Compound; Space group; Theory; Result; expt.
cubic Fe3Sn7; Im-3m, No. 229; r²SCAN; calculated energy gap 0.00 eV; -
scandium aluminate perovskite; -; evGW0 from r²SCAN; lowest direct quasiparticle bandgap at the evGW₀ level 8.33 eV; -
PbMg15Te16; P-4m2; r²SCAN; bulk modulus 36 GPa; -
rock-salt titanium nitride; -; r²SCAN+rVV10; ΔHf -2.03 eV/atom; formation enthalpy = -338.1 kJ/mol (cubic, 298 K)